Calculated properties

Compound  Case  Functional  Result
fourth intermediate in the aqueous cleavage of the Si-N bond of Si(NH2)3-NHSi(OH)3 (a cluster model of silicon nitride) by F⁻  3 further explicit waters, etchant at 1 mol/L, associative path; at this point: adduct  ωB97M-V/SMD//B3LYP-D4  Si-N Wiberg bond order (bond to the leaving group) 0.37; IAO partial charge of the central Si 1.77 e; IAO partial charge of the leaving nitrogen atom -0.97 e; WBI of the newly formed Si–F bond 0.49
third activated complex formed as water breaks the Si–N bond of Si(NH$_2$)$_2$(OH)-NHSiH$_3$ (a cluster mimicking silicon nitride) with the help of HF in an aqueous medium  3 further explicit waters, etchant at 1 mol/L, associative path; at this point: 2 H transfers  ωB97M-V/SMD//B3LYP-D4  Si-N Wiberg bond order (bond to the leaving group) 0.58; IAO partial charge of the central Si 1.77 e; IAO partial charge of the leaving nitrogen atom -1.08 e
third intermediate in the aqueous cleavage of the Si-N bond of Si(NH2)2F-NHSiH3 (a cluster model of silicon nitride) by water (helped by HF)  3 further explicit waters, etchant at 1 mol/L, associative path; at this point: adduct  ωB97M-V/SMD//B3LYP-D4  Si-N Wiberg bond order (bond to the leaving group) 0.81; IAO partial charge of the central Si 1.84 e; IAO partial charge of the leaving nitrogen atom -1.18 e; WBI of the newly formed Si–O bond 0.73
second transition state in the aqueous cleavage of the Si-N bond of Si(NHSiH3)3-NH2 (a cluster model of silicon nitride) by HF with H3PO4  3 further explicit waters, etchant at 1 mol/L, its parts already together, associative path; at this point: H transfer  ωB97M-V/SMD//B3LYP-D4  Si-N Wiberg bond order (bond to the leaving group) 0.43; IAO partial charge of the central Si 1.70 e; IAO partial charge of the leaving nitrogen atom -0.77 e
Si(NH₂)₃-NHSi(OH)₃ (silicon nitride cluster model) + HF₂⁻ in water at the first intermediate of Si-N cleavage  3 further explicit waters, etchant at 1 mol/L, associative path; at this point: adduct  ωB97M-V/SMD//B3LYP-D4  Si-N Wiberg bond order (bond to the leaving group) 0.74; IAO partial charge of the central Si 1.77 e; IAO partial charge of the leaving nitrogen atom -1.21 e; WBI of the newly formed Si–F bond 0.47
third intermediate in the aqueous cleavage of the Si-N bond of Si(OSiH3)(NH2)2-NHSiH3 (a cluster model of silicon oxynitride) by water (helped by H3PO4)  3 further explicit waters, etchant at 1 mol/L, associative path; at this point: adduct  ωB97M-V/SMD//B3LYP-D4  Si-N Wiberg bond order (bond to the leaving group) 0.66; IAO partial charge of the central Si 1.74 e; IAO partial charge of the leaving nitrogen atom -1.19 e
first transition state in the aqueous cleavage of the Si-N bond of Si(NH2)3-NHSiH3 (a cluster model of silicon nitride) by water (helped by NH4⁺)  3 further explicit waters, etchant at 1 mol/L, associative path; at this point: Si-O forms and H transfer  ωB97M-V/SMD//B3LYP-D4  Si-N Wiberg bond order (bond to the leaving group) 0.81; IAO partial charge of the central Si 1.75 e; IAO partial charge of the leaving nitrogen atom -1.18 e; Si-O WBO (bond being formed) 0.11
TS1 for cleavage of the Si–N bond of Si(NH$_2$)$_3$–N(SiH$_3$)$_2$ (silicon nitride cluster model) by aqueous H$_2$SO$_4$  3 further explicit waters, etchant at 1 mol/L, its parts already together, associative path; at this point: Si-O forms  ωB97M-V/SMD//B3LYP-D4  Si-N Wiberg bond order (bond to the leaving group) 0.84; IAO partial charge of the central Si 1.76 e; IAO partial charge of the leaving nitrogen atom -1.32 e; Si-O WBO (bond being formed) 0.09
TS2 of aqueous Si-N scission by OH⁻ (silicon nitride modeled as the cluster Si(NH$_2$)$_2$(OH)-NHSiH$_3$)  1 further explicit water, etchant at 1 mol/L, associative path; at this point: Si-N breaks and 2 H transfers  ωB97M-V/SMD//B3LYP-D4  Si-N Wiberg bond order (bond to the leaving group) 0.41; IAO partial charge of the central Si 1.74 e; IAO partial charge of the leaving nitrogen atom -1.05 e
fifth intermediate in the aqueous cleavage of the Si-N bond of Si(NH2)2F-NHSiH3 (a cluster model of silicon nitride) by water  6 further explicit waters, in pure water, associative path; at this point: adduct  ωB97M-V/SMD//B3LYP-D4  Si-N Wiberg bond order (bond to the leaving group) 0.41; IAO partial charge of the central Si 1.79 e; IAO partial charge of the leaving nitrogen atom -0.94 e; WBI of the newly formed Si–O bond 0.87
first intermediate in the aqueous cleavage of the Si-N bond of Si(NH2)2F-NH2 (a cluster model of silicon nitride) by F⁻  3 further explicit waters, etchant at 1 mol/L, associative path; at this point: adduct  ωB97M-V/SMD//B3LYP-D4  Si-N Wiberg bond order (bond to the leaving group) 0.80; IAO partial charge of the central Si 1.79 e; IAO partial charge of the leaving nitrogen atom -1.05 e; WBI of the newly formed Si–O bond 0.38
fourth transition state in the aqueous cleavage of the Si-N bond of Si(NH2)2-NH in the ring Si(NH2)2NH(SiH2NH)2 (a cluster model of silicon nitride) by HF  3 further explicit waters, etchant at 1 mol/L, associative path; at this point: Si-N breaks  ωB97M-V/SMD//B3LYP-D4  Si-N Wiberg bond order (bond to the leaving group) 0.20; IAO partial charge of the central Si 1.81 e; IAO partial charge of the leaving nitrogen atom -0.99 e
SiF₃-NHSi(OH)₃ cluster model of silicon nitride at the third transition state of Si–N cleavage by HF₂⁻(aq)  3 further explicit waters, etchant at 1 mol/L, associative path; at this point: Si-O forms  ωB97M-V/SMD//B3LYP-D4  Si-N Wiberg bond order (bond to the leaving group) 0.48; IAO partial charge of the central Si 2.05 e; IAO partial charge of the leaving nitrogen atom -0.98 e; Si-O WBO (bond being formed) 0.04
sixth transition state in the aqueous cleavage of the Si-N bond of SiF3-NHSiH3 (a cluster model of silicon nitride) by water (helped by F⁻)  3 further explicit waters, etchant at 1 mol/L, associative path; at this point: Si-N breaks and H transfer  ωB97M-V/SMD//B3LYP-D4  Si-N Wiberg bond order (bond to the leaving group) 0.08; IAO partial charge of the central Si 1.99 e; IAO partial charge of the leaving nitrogen atom -1.00 e
initial intermediate in aqueous-phase Si–N bond breaking by HF$_2$⁻ in the Si(NH$_2$)$_3$–N(CH$_3$)SiH$_3$ cluster model of SiCN  3 further explicit waters, etchant at 1 mol/L, associative path; at this point: adduct  ωB97M-V/SMD//B3LYP-D4  Si-N Wiberg bond order (bond to the leaving group) 0.72; IAO partial charge of the central Si 1.75 e; IAO partial charge of the leaving nitrogen atom -1.01 e; WBI of the newly formed Si–F bond 0.45
third transition state in the aqueous cleavage of the Si-N bond of Si(OH)3-NHSiH3 (a cluster model of silicon nitride) by water (helped by ethylenediamine)  3 further explicit waters, etchant at 1 mol/L, associative path; at this point: Si-N breaks  ωB97M-V/SMD//B3LYP-D4  Si-N Wiberg bond order (bond to the leaving group) 0.21; IAO partial charge of the central Si 1.87 e; IAO partial charge of the leaving nitrogen atom -0.96 e
first intermediate in the aqueous cleavage of the Si-N bond of Si(NH2)3-NH2 (a cluster model of silicon nitride) by water (helped by H2PO4⁻)  3 further explicit waters, etchant at 1 mol/L, associative path; at this point: adduct  ωB97M-V/SMD//B3LYP-D4  Si-N Wiberg bond order (bond to the leaving group) 0.38; IAO partial charge of the central Si 1.71 e; IAO partial charge of the leaving nitrogen atom -0.77 e; WBI of the newly formed Si–O bond 0.54
first transition state in the aqueous cleavage of the Si-N bond of Si(NH2)2(OH)-N(SiH3)2 (a cluster model of silicon nitride) by F⁻  3 further explicit waters, etchant at 1 mol/L, associative path; at this point: Si-F forms  ωB97M-V/SMD//B3LYP-D4  Si-N Wiberg bond order (bond to the leaving group) 0.64; IAO partial charge of the central Si 1.76 e; IAO partial charge of the leaving nitrogen atom -1.33 e; Si-F WBO (bond being formed) 0.21
third transition state in the aqueous cleavage of the Si-N bond of Si(NH2)3-NH2 (a cluster model of silicon nitride) by HF with H3O⁺  3 further explicit waters, etchant at 1 mol/L, its parts already together, associative path; at this point: 2 H transfers  ωB97M-V/SMD//B3LYP-D4  Si-N Wiberg bond order (bond to the leaving group) 0.48; IAO partial charge of the central Si 1.76 e; IAO partial charge of the leaving nitrogen atom -0.77 e
the third transition state in the aqueous cleavage of the Si-N bond of Si(OSiH3)(NH2)2-NHSiH3 (a cluster model of silicon oxynitride) by OH⁻  3 further explicit waters, etchant at 1 mol/L, associative path; at this point: Si-N breaks  ωB97M-V/SMD//B3LYP-D4  Si-N Wiberg bond order (bond to the leaving group) 0.20; IAO partial charge of the central Si 1.78 e; IAO partial charge of the leaving nitrogen atom -0.99 e
first transition state in the aqueous cleavage of the Si-N bond of Si(NHSiH3)(OSiH3)(OH)-NHSiH3 (a cluster model of silicon oxynitride) by HF  3 further explicit waters, etchant at 1 mol/L, associative path; at this point: Si-F forms  ωB97M-V/SMD//B3LYP-D4  Si-N Wiberg bond order (bond to the leaving group) 0.83; IAO partial charge of the central Si 1.85 e; IAO partial charge of the leaving nitrogen atom -1.19 e; Si-F WBO (bond being formed) 0.13
third transition state in the aqueous cleavage of the Si-N bond of Si(NH2)2F-NHSiH3 (a cluster model of silicon nitride) by HF with H3O⁺  3 further explicit waters, etchant at 1 mol/L, its parts already together, associative path; at this point: H transfer  ωB97M-V/SMD//B3LYP-D4  Si-N Wiberg bond order (bond to the leaving group) 0.64; IAO partial charge of the central Si 1.85 e; IAO partial charge of the leaving nitrogen atom -1.18 e
the first intermediate in the aqueous cleavage of the Si-N bond of SiH(OH)2-NHSiH3 (a cluster model of silicon nitride) by HF2⁻  3 further explicit waters, etchant at 1 mol/L, associative path; at this point: adduct  ωB97M-V/SMD//B3LYP-D4  Si-N Wiberg bond order (bond to the leaving group) 0.71; IAO partial charge of the central Si 1.62 e; IAO partial charge of the leaving nitrogen atom -1.18 e; WBI of the newly formed Si–F bond 0.47
first intermediate in the aqueous cleavage of the Si-N bond of Si(NH2)3-NH2 (a cluster model of silicon nitride) by HF with H3PO4  3 further explicit waters, etchant at 1 mol/L, its parts already together, associative path; at this point: adduct  ωB97M-V/SMD//B3LYP-D4  Si-N Wiberg bond order (bond to the leaving group) 0.46; IAO partial charge of the central Si 1.79 e; IAO partial charge of the leaving nitrogen atom -0.79 e; WBI of the newly formed Si–F bond 0.47
second intermediate that forms as water, with the help of H₃PO₄, splits the Si–N bond of the silicon nitride model cluster Si(NH₂)₃-NHSi(OH)₃ in aqueous solution  3 further explicit waters, etchant at 1 mol/L, associative path; at this point: adduct  ωB97M-V/SMD//B3LYP-D4  Si-N Wiberg bond order (bond to the leaving group) 0.79; IAO partial charge of the central Si 1.74 e; IAO partial charge of the leaving nitrogen atom -1.19 e; WBI of the newly formed Si–O bond 0.54
second transition state in the aqueous cleavage of the Si-N bond of Si(OH)3-NHSiH3 (a cluster model of silicon nitride) by HF with acetic acid  3 further explicit waters, etchant at 1 mol/L, its parts already together, associative path; at this point: Si-N breaks  ωB97M-V/SMD//B3LYP-D4  Si-N Wiberg bond order (bond to the leaving group) 0.20; IAO partial charge of the central Si 1.94 e; IAO partial charge of the leaving nitrogen atom -0.98 e
the first transition state in the aqueous cleavage of the Si-N bond of Si(NH2)2F-NHSiH3 (a cluster model of silicon nitride) by F⁻  6 further explicit waters, etchant at 1 mol/L, associative path; at this point: Si-O forms  ωB97M-V/SMD//B3LYP-D4  Si-N Wiberg bond order (bond to the leaving group) 0.77; IAO partial charge of the central Si 1.82 e; IAO partial charge of the leaving nitrogen atom -1.20 e; Si-O WBO (bond being formed) 0.16
second intermediate in the aqueous cleavage of the Si-N bond of Si(OH)2-NH in the ring Si(OH)2NH(SiH2NH)2 (a cluster model of silicon nitride) by F⁻  3 further explicit waters, etchant at 1 mol/L, associative path; at this point: adduct  ωB97M-V/SMD//B3LYP-D4  Si-N Wiberg bond order (bond to the leaving group) 0.36; IAO partial charge of the central Si 1.85 e; IAO partial charge of the leaving nitrogen atom -0.97 e; WBI of the newly formed Si–F bond 0.50
second transition state in the aqueous cleavage of the Si-N bond of Si(OSiH3)2(OH)-NHSiH3 (a cluster model of silicon oxynitride) by F⁻  3 further explicit waters, etchant at 1 mol/L, associative path; at this point: H transfer  ωB97M-V/SMD//B3LYP-D4  Si-N Wiberg bond order (bond to the leaving group) 0.50; IAO partial charge of the central Si 1.86 e; IAO partial charge of the leaving nitrogen atom -1.05 e
intermediate in the aqueous cleavage of the Si-N bond of Si(OH)3-NH2 (a cluster model of silicon nitride) by water  2 further explicit waters, in pure water, associative path; at this point: adduct  ωB97M-V/SMD//B3LYP-D4  Si-N Wiberg bond order (bond to the leaving group) 0.40; IAO partial charge of the central Si 1.86 e; IAO partial charge of the leaving nitrogen atom -0.76 e
second transition state in the aqueous cleavage of the Si-N bond of Si(NHSiH3)2F-NHSiH3 (a cluster model of silicon nitride) by HF with H3O⁺  3 further explicit waters, etchant at 1 mol/L, its parts already together, associative path; at this point: H transfer  ωB97M-V/SMD//B3LYP-D4  Si-N Wiberg bond order (bond to the leaving group) 0.83; IAO partial charge of the central Si 1.84 e; IAO partial charge of the leaving nitrogen atom -1.16 e
third transition state in the aqueous cleavage of the Si-N bond of Si(NH2)3-NH2 (a cluster model of silicon nitride) by OH⁻ with N(CH3)4⁺  3 further explicit waters, etchant at 1 mol/L, its parts already together, associative path; at this point: Si-N breaks  ωB97M-V/SMD//B3LYP-D4  Si-N Wiberg bond order (bond to the leaving group) 0.22; IAO partial charge of the central Si 1.74 e; IAO partial charge of the leaving nitrogen atom -0.80 e